{"formula": "ScSiO₂(PO₄)", "sg": "P1, no. 1", "xc": "DFT (r2SCAN)", "remark": "without LO-TO splitting", "top zone-centre optical mode [1/cm]": 1144}
{"formula": "K₃LuV₂O₈", "sg": "P3̄m1, no. 164", "xc": "DFT (r2SCAN)", "remark": "without LO-TO splitting", "top zone-centre optical mode [1/cm]": 967}